Calculated properties

Within GGA-PBE, cubic HfO2 (Fm-3m) (remark: doubtful: it includes the strain energy of another functional's geometry) is found to have a formation energy of -3.46 eV/atom. When HfO2 (monoclinic, P21/c) is measured, the formation enthalpy is -1144.7 kJ/mol (298 K). ScAl2B2N5 (R3m, No. 160) was studied in GGA-PBEsol, where its formation energy equals -0.99 eV/atom. Within GGA-PBE, a 2D slab of WTaS4 is found to have a formation energy of -0.92 eV/atom. Within vdW-DF-cx, Mg2Zn5O7 (R3m) is found to have a formation energy of -2.02 eV/atom. Sc3GaAl4O12 (R3) was studied in GGA-PBEsol, where its formation energy equals -3.14 eV/atom. Within MACE-MPA-0 (machine-learned potential), NaBiRu2O6 (P4mm, No. 99) is found to have a formation energy of -1.18 eV/atom. Within r²SCAN, a 2D slab of HfTe2I2 is found to have a formation energy of -0.85 eV/atom. Within LDA, TaNbWSi6 (P2, No. 3) (remark: doubtful: it includes the strain energy of another functional's geometry) is found to have a formation energy of -0.52 eV/atom. A 2D slab of tin dioxide (SnO2) was studied in LDA, where its formation energy equals -1.59 eV/atom. Within LDA, InBP2 (P-6m2, No. 187) is found to have a formation energy of 1.00 eV/atom. BaSrZr2O6 (Amm2, No. 38) (starting from the monoclinic Cm structure) was studied in GGA-PBE, where its formation energy equals -3.29 eV/atom. Within PET-OMat-S (machine-learned potential), Sn5Ge5Si2 (Cm, No. 8) is found to have a formation energy of 0.08 eV/atom. BaCaHf2O6 (Pmm2, No. 25) was studied in r2SCAN+rVV10 (remark: doubtful: it includes the strain energy of another functional's geometry), where its formation energy equals -3.74 eV/atom. Within GGA-PBEsol, TiTaAl6 (C2/m, No. 12) is found to have a formation energy of -0.37 eV/atom. Nowotny–Juza lithium zinc arsenide was studied in PBE+D3 (remark: doubtful: it includes the strain energy of another functional's geometry), where its formation energy equals -0.57 eV/atom. Within GGA-PBEsol, Zn2SnHfO6 (R3, No. 146) is found to have a formation energy of -2.18 eV/atom. LaCuGa3 (I-4m2, No. 119) was studied in PBE+D3, where its formation energy equals -0.55 eV/atom. Within LAK, In2GaAlS6 (P-6m2, No. 187) (remark: doubtful: it includes the strain energy of another functional's geometry) is found to have a formation energy of -0.86 eV/atom. Within PET-OMat-S+D3(BJ) (machine-learned potential), aluminum telluride (Al2Te3) (Cc, No. 9) is found to have a formation energy of -0.36 eV/atom. As measured, Al2Te3 (phase not stated) has a formation enthalpy of -78 kcal/mol (298 K, combustion microbomb calorimetry). Ni6In2BiSb (Pmm2) was studied in MACE-MPA-0 (machine-learned potential), where its formation energy equals -0.04 eV/atom. ScAlO3 (C2/m) was studied in MACE-MPA-0 (machine-learned potential), where its formation energy equals -3.34 eV/atom. Au4GaSn (R3, No. 146) was studied in WC (remark: doubtful: it includes the strain energy of another functional's geometry), where its formation energy equals -0.05 eV/atom. GaAl6NAs6 (Imm2, No. 44) was studied in PET-OMAD-S+D3(BJ) (machine-learned potential), where its formation energy equals -0.38 eV/atom. AgCu3As4S4 (Pm, No. 6) was studied in PET-OMat-S (machine-learned potential), where its formation energy equals -0.14 eV/atom.